formula	symmetry	system	functional	theoretical minimum vertical band gap [eV]
trigonal Y₂CN₂O₂	P3̄m1, trigonal	+3% biaxial strain in the (0001) plane, other dimensions held	GLLB-SC	7.002